DFT results

## clean (-111) face of ZrO2 in the monoclinic phase, surface Zr atom (bonded to 6 O, and to Cl of the adsorbate; 1.3 Å below the adsorbate-free surface's top heavy atom; one of 2 alike) beside intact adsorbed BCl3, coverage 0.75 × 10¹⁴ cm⁻²
HSE06 ΔSCF on r²SCAN+rVV10 geometries results
remark: its lab check passed, but had no case like this; its calibration, in a metal, may not carry over; less sure for a transition metal in a compound
E_B(Zr 3d5/2) (adsorbate-free surface E_vac = 0, calibrated to one experimental line): 186.85 eV